| formula | case | theory | remark | lower limit of log10 of the uptake rate on oxidised Mo over that on HfO2 (250 °C) | lower limit of log10 of the uptake rate on oxidised Mo over that on HfO2 (550 °C) | upper limit of log10 of the uptake rate on oxidised Mo over that on HfO2 (250 °C) | upper limit of log10 of the uptake rate on oxidised Mo over that on HfO2 (550 °C) |
|---|---|---|---|---|---|---|---|
| model Mo native-oxide surface (amorphous MoO₃, 4.1 OH sites/nm²) with respect to amorphous HfO₂ (6.7 OH sites/nm²) | initial uptake of MoO2Cl2 after the inhibitor 3-hexyne (100 Pa; a layer with a one-molecule gap in each cell wherever it stays), precursor at 10 Pa | transition-state theory on HSE06-D3(BJ)//r2SCAN+rVV10 (no better than guessing on published processes) | r2SCAN+rVV10 missed its lab check on sticking probabilities; first steps on ideal surfaces, not a film's selectivity; one patch of a glass that a learned potential made; the limits are for a further step that takes 1 s or no time; this approach missed its lab check on selectivity; uptake on oxidised Mo is rough | -7.9 | -6.5 | -2.8 | -3.3 |